Formula & Case & Method & Remark & Result \\
\hline
the reaction Al(C2H5)3* → Al(C2H5)2* + C2H5* on Al/Sc-terminated Al3Sc(111) precovered with 2.5 (MeCp) per nm² & 2.03 nm² cell & optB88-vdW//rev-vdW-DF2 & the same calculation in rev-vdW-DF2 missed its lab check on clean surfaces' barriers; the surface itself rearranges; the layer rearranges into a higher form than its reference, and a lower one may exist; may include a further rebuilding of the surface & activation energy (E_a) relative to the adsorbed reactant state 1.19 eV \\
α-cristobalite SiO2(101) surface with 4.9 NH2/nm² & reaction N-H* + GaMe3 → N-GaMe2* + CH4 (first ligand exchange), 1.63 nm² cell & rev-vdW-DF2//r2SCAN+rVV10 & r2SCAN+rVV10 missed its lab check on barriers; the surface is metastable, as it has a lower form & E_a (from the adsorbed state) 1.33 eV; barrier height measured from the separated reactants 0.34 eV; E(TS) − E(adsorbed products) 1.60 eV \\
a shorted capacitor of polar (Pca21) Hf0.5Zr0.5O2 (001) between Mo(110) electrodes & 8 cation planes thick, ordered alloy, bcc Mo strained to fit the film, abrupt single-domain model, polarization counted from cubic fluorite, with Al in place of the metal of the electrode's first plane at its top interface, polarized away from the top interface & RPBE on r2SCAN+rVV10 geometries & the same calculation in HSE06 missed its lab check; an electrode reconstructed & Schottky barrier for electrons Φ_Bn (P away from the contact) 1.12 eV; electron Schottky barrier height with polarization pointing toward the interface 1.30 eV; E_F − E_V at the interface that the polarisation points away from 3.03 eV; hole injection barrier at the electrode to which the polarization points 2.84 eV \\
bare Rh(111) & C atom (bonded to H, 2 C and Pt) of intact adsorbed Pt(MeCp)Me3, coverage 1.01 per nm² & PBEsol ΔSCF on r2SCAN+rVV10 geometries & its lab check passed, but had no case like this; partly dissociated, with a bond stretched by over 18% & C 1s binding energy (referenced to the Fermi level, calibrated to one measured line) 283.60 eV \\
SiH2Cl2* on CO-precovered Ni-terminated δ-Ni2Si(100) (cell axes ordered b < a < c, 5.7 CO per nm²) & 1.05 nm² cell & r2SCAN+rVV10//rev-vdW-DF2 & the same calculation in rev-vdW-DF2 missed its lab check on clean surfaces; the layer rearranges into a higher form than its reference, and a lower one may exist; an adsorbed state may be short-lived; it may split as it lands & change in adsorption energy relative to the clean surface (positive = weaker binding) 0.57 eV \\
interstitial O near the interfaces of the Hf0.5Zr0.5O2/SiO2 stack on Si(001) & 0.9 Å into the amorphous SiO2 from interface 1, the upper (001) face of Si against SiO2, bonded to 2 Si at charge +1, bonded to 2 Si at charge -2 & HISS & one site in one model; shallow levels aren't counted; the defect moves or rebonds away from this site; its depth differs with its charge & charge state stable for all Fermi levels in the Si band gap -2 e \\
the gas-phase ligand exchange BCl(CH2CH3)2 + Zn(C2H5)2 → B(CH2CH3)3 + Zn(C2H5)Cl & - & transition-state theory with Eckart tunneling on PW6B95-D3(BJ)//ωB97X-D3(BJ) & not checked against measurements; overstated, as the saddle lies below the reactants & log10 k at 100 °C (high-pressure limit, k in cm³ molecule⁻¹ s⁻¹) -17.2; log10 k at 200 °C (high-pressure limit, k in cm³ molecule⁻¹ s⁻¹) -17.0; log10 k at 300 °C (high-pressure limit, k in cm³ molecule⁻¹ s⁻¹) -16.8; log10 k at 400 °C (high-pressure limit, k in cm³ molecule⁻¹ s⁻¹) -16.6 \\
InGaZnO4 (amorphous, quench rate = 3 K/ps) & O atom (bonded to 2 Ga and 1 Zn; 3.37 Å from the defect) at an O vacancy (charge +2; the missing O was bonded to 1 Ga and 2 Zn; nearest metals Zn at 2.2 Å, Ga at 2.7 Å, Zn at 2.8 Å, Zn at 3.0 Å and Ga at 3.5 Å) & LAK on r2SCAN geometries & such values missed their lab check; a learned potential made the glass; includes a lasting rearrangement of the glass & NQCC C_Q for ¹⁷O 3.35 MHz \\
interstitial H inside the layer in free-standing monolayer 1T-PtS2 & - & rev-vdW-DF2 & the same atoms are lower as another defect; such values missed their lab check & (+/0) charge transition level above the VBM -0.04 eV; (+/0) charge transition level below the CBM 1.80 eV; ε(+1/0) vs. vacuum -6.60 eV; (0/-) charge transition level above the VBM 1.33 eV; (0/-) charge transition level below the CBM 0.43 eV; ε(0/-1) vs. vacuum -5.23 eV \\
(0001)-oriented wurtzite Al0.67Sc0.33N between shorted (111)-oriented platinum electrodes & 8 cation planes thick, ordered alloy with zigzag chains of the rarer cation, fcc Pt strained to fit the film, abrupt single-domain model, with Ti in place of the metal of the electrode's first plane at its top interface, polarized toward the top interface & RPBE on r2SCAN+rVV10 geometries & not checked against measurements; an electrode reconstructed & ΔSBH_n (top interface, relative to unmodified) -1.27 eV \\
one Sr atom on free-standing monolayer 1T-PtS2 with two S vacancies, one in each face and as close as they can be & - & rev-vdW-DF2 on r2SCAN+rVV10 geometries & the same calculation in r2SCAN+rVV10 missed its lab check; the empty opening is metastable & depth of the deepest binding site below the free-atom energy (positive if bound) 4.64 eV; transition-state energy for penetration relative to the free atom -2.13 eV; most favourable site energy, adatom on the perfect sheet taken as zero -2.15 eV; saddle-point energy for permeation through the sheet, relative to an adatom on the pristine sheet 0.37 eV \\
one NO molecule on free-standing graphene with a single-ring six-atom vacancy cluster edged by 6 C-H groups (one H per rim carbon) & at the transition state for passing through & r2SCAN+rVV10 & - & intramolecular N-O bond length 1.185 Å; pore expansion (mean in-plane displacement of the nearest atoms away from the guest) 0.07 Å; largest shift in position of a sheet atom 1.02 Å; sheet deformation energy 0.40 eV; total spin moment M_s 1.01 μ_B \\